1. BaMgAsH [P3m1, #156]: GLLB-SC directionally averaged hole effective mass (harmonic mean) 0.727 mₑ
2. VWP2 [Imm2]: DFT-PBEsol heat of formation -0.74 eV per atom
3. NaGeAs [P3m1, #156]: PBEsol+D3 B$_{0}$ 39 GPa
4. Ca$_{2}$CdIBr$_{5}$ [Cm, #8], -1.2% axial strain in the [010] direction: r2SCAN+D3(BJ) (remark: without LO-TO splitting) highest optical phonon frequency at Γ 240 cm-1
5. Pt2S2SeTe [Pm]: vdW-DF3-opt1 cell volume per atom 19.8 A^3/atom
6. CdY2Ag [P4/mmm], +2.4% biaxial strain in the (001) plane: MACE-MPA-0 (machine-learned potential) (remark: without LO-TO splitting) highest optical phonon frequency at Γ 122 cm-1
7. HfTi$_{4}$S$_{3}$Se$_{7}$ [P3m1, #156]: DFT (r2SCAN) (remark: doubtful: it includes the strain energy of another functional's geometry) heat of formation -1.40 eV per atom
8. Cd$_{2}$Hg$_{3}$STe$_{4}$ [Cm, #8]: N12 lowest zone-center optical phonon frequency (negative if imaginary) 16.94 cm-1
9. W$_{3}$GeO$_{8}$ [Immm, #71]: PET-OMAD-S (machine-learned potential) polycrystalline shear modulus in the Voigt-Reuss-Hill approximation 77.55 GPa, polycrystalline Young's modulus (Hill) 210.0 GPa, highest Γ-point phonon frequency of the simulation cell 779.0 cm-1, isotropic Poisson ratio (VRH) 0.354, longitudinal sound velocity v$_{l}$ (polycrystalline) 5.946 km s⁻¹, polycrystalline transverse sound velocity 2.825 km s⁻¹
10. MoPt$_{3}$Al$_{2}$ [P4/mmm, #123], using the MoRu$_{3}$Al$_{2}$ cell parameters: hybrid DFT (HSE06) total magnetic moment per atom 0.13 μB per atom
11. Ga$_{7}$PAs$_{4}$Sb$_{2}$ [R3m, #160]: r2SCAN0+SOC calculated smallest direct gap 1.012 eV
12. Cu2CaGeS2Te2 [Fmm2]: SevenNet-l3i5 (machine-learned potential) B$_{0}$ 45 GPa